Computed values

1. BaLaAlO4 [I4mm]: r2SCAN meta-GGA cell volume per atom 13.6 Å3/atom
2. La2IrI2 [P-3m1]: r²SCAN+rVV10 cell volume per atom 34.6 Å3/atom
3. PdTl [P6/mmm]: r²SCAN, from the Fermi surface mean plasma energy ħω_p 5.20 eV
4. AgCuI2 [P-4m2]: r²SCAN with spin-orbit coupling r²SCAN spin-splitting energy ΔE at the CBM 0.000 meV, VBM spin splitting (r2SCAN) 1 meV, energy separation between the valence-band maximum and the split-off band in r2SCAN 0.356 eV, r²SCAN linear spin-splitting constant α_CBM 0.01 eV Å, VBM k-linear spin-splitting strength (r2SCAN+SOC) 0.07 eV Å
5. Ba7B16O31 [C2]: r2SCAN meta-GGA calculated density 3.64 g/cm3, cohesive energy 6.56 eV atom⁻¹
6. PbUO4 [R-3m]: r2SCAN meta-GGA ε∞ 7.16
7. Lu7Pd3 [P63mc], no spin: r2SCAN meta-GGA cell volume per atom 24.7 Å3/atom
8. Ag2CuTaS4 [P-42m]: HSE06 hybrid DFT calculated min. direct gap 3.30 eV
9. SrCu2In [R-3m]: r2SCAN meta-GGA ΔE vs. competing phases 72 meV per atom, N(EF) 0.49 per eV per atom
10. Na2SnSe3 [Cmc2_1]: a fit to the RPA's screening (on r²SCAN's bands) screening parameter 1.08 Å⁻¹
11. CaLuTe2 [R-3m]: r2SCAN meta-GGA room-temperature resistivity 30.5 micro-ohm cm
12. Zr4Ga3Ge [Pmm2]: r2SCAN meta-GGA cell volume per atom 19.1 Å3/atom
13. NaLaS2 [Fd-3m], temperature: 1200: PET-MAD maximum minus minimum axial CTE (300–1200 K, uMLIP MD) 0.0 ppm/K
14. Ba2BiVO6 [Cmc2_1]: r²SCAN, of the electrons alone, at long wavelengths refractive index n 1.900, linear birefringence 0.171
15. KYNi3As3O [P4/nmm]: PBEsol, from the Fermi surface mean plasma energy ħω_p 4.23 eV
16. Tl2HgBr4 [Pbam]: r2SCAN meta-GGA ε∞ 4.76